Calculated properties

## BaYAgSSe2 (space group Cmcm), Sb substituting for Se, 1 out of 12
DFT-r2SCAN results
calculated electronic gap between occupied and empty levels: 0.000 eV

## Li2VGeO5 (space group P4/nmm)
DFT-HSE06 results
calculated electronic gap between occupied and empty levels: 3.501 eV
largest single-site spin moment (m_max): 0.776 μB

## K3TaSe2Po2 (space group Fmm2), I substituting for Po, 1 out of 8
DSH results
calculated electronic gap between occupied and empty levels: 1.951 eV
net spin magnetisation per cell: 1 μB
largest single-site spin moment (m_max): 0.590 μB

## SnSi5C6 (space group P-4m2), neutral C vacancy defect (site 2 of 3), 48 atoms/cell
DFT (LDA) results
calculated electronic gap between occupied and empty levels: 0.000 eV

## InN (space group F-43m), Nb substituting for In, 1 out of 16
DFT-r2SCAN results
remark: doubtful: the moment doesn't fit the electron count, so bands are partly filled on this k-mesh
calculated electronic gap between occupied and empty levels: 0.000 eV

## SbS (space group P-3m1)
optB86b-vdW results
calculated electronic gap between occupied and empty levels: 0.000 eV

## MgHfIr2 (space group P4/mmm)
BEEF-vdW results
calculated electronic gap between occupied and empty levels: 0.000 eV

## SnSi6C (space group P1)
DFT-HSE06 results
calculated electronic gap between occupied and empty levels: 0.083 eV

## Cs2NaVF6 (space group R-3m), neutral vanadium vacancy defect (site 2 of 2), 40 atoms/cell
LC-ωPBE results
calculated electronic gap between occupied and empty levels: 0.831 eV
net spin magnetisation per cell: 3 μB
largest single-site spin moment (m_max): 1.023 μB

## Fr2AgSbCl6 (space group Fm-3m), neutral O interstitial, 30-atom cell
r2SCAN+D3(BJ) results
calculated electronic gap between occupied and empty levels: 0.690 eV

## OsCd2C6N6 (space group P-31m), S substituting for N, 1 out of 18
DD-r2SCANH results
calculated electronic gap between occupied and empty levels: 2.646 eV
net spin magnetisation per cell: 1 μB
largest single-site spin moment (m_max): 0.384 μB

## Pb7S4Se3 (space group C2/m), Cl substituting for Se (site 2 of 2), 1 out of 9
DFT-PBEsol results
calculated electronic gap between occupied and empty levels: 0.000 eV
calculated largest Eg near the Fermi energy: 0.284 eV

## KMoPO5Cl (space group P4/nmm), Se substituting for P, 1 out of 4
HISS results
calculated electronic gap between occupied and empty levels: 3.503 eV
net spin magnetisation per cell: 3 μB

## Pb3CdS2Te2 (space group Pm)
DFT (LDA) results
calculated electronic gap between occupied and empty levels: 0.169 eV

## Cu2CdGeS2Se2 (space group C2), Hg substituting for Cd, 1 out of 4
DFT-PBEsol results
calculated electronic gap between occupied and empty levels: 0.000 eV

## Ga6NP5 (space group P3m1), neutral Ga vacancy defect (site 3 of 6), 48 atoms/cell
HSEsol results
remark: doubtful: the moment doesn't fit the electron count, so bands are partly filled on this k-mesh
calculated electronic gap between occupied and empty levels: 0.000 eV
net spin magnetisation per cell: 1.5 μB
largest single-site spin moment (m_max): 0.316 μB

## CdP2 (space group Pna2_1), W substituting for Cd, 1 out of 8
TM results
calculated electronic gap between occupied and empty levels: 0.199 eV

## SiSSe (space group Cmmm), As substituting for Se, 1 out of 16
HSE12s results
calculated electronic gap between occupied and empty levels: 1.839 eV
net spin magnetisation per cell: 1 μB
largest single-site spin moment (m_max): 0.397 μB

## PbSnS2 (space group R-3m)
DFT (LDA) results
remark: doubtful: the k-points may have missed a band edge, or a crossing of bands
calculated electronic gap between occupied and empty levels: 0.178 eV

## wolframite-type InVO4, P substituting for In, 1 out of 4
DFT-HSE06 results
calculated electronic gap between occupied and empty levels: 1.829 eV
net spin magnetisation per cell: 2 μB
largest single-site spin moment (m_max): 1.593 μB

## Ge4Sb4S5Te5 (space group P1), Se substituting for S (site 4 of 5), 1 in 10
sX-LDA results
remark: doubtful: the k-points may have missed a band edge, or a crossing of bands
calculated electronic gap between occupied and empty levels: 0.034 eV

## ordered PbS0.2Te0.8 (space group C2/m), Bi substituting for Pb (next to 6 Te), 1 out of 15
DFT-PBEsol results
calculated electronic gap between occupied and empty levels: 0.000 eV

## monoclinic ZnAs2, Co substituting for Zn (site 1 of 2), 1 out of 8
PBE0 results
remark: doubtful: the moment doesn't fit the electron count, so bands are partly filled on this k-mesh
calculated electronic gap between occupied and empty levels: 0.000 eV
net spin magnetisation per cell: 2 μB
largest single-site spin moment (m_max): 2.057 μB

## La3MoO6 (space group R-3)
DFT-HSE06 results
remark: not the ground state
calculated electronic gap between occupied and empty levels: 2.548 eV
largest single-site spin moment (m_max): 2.051 μB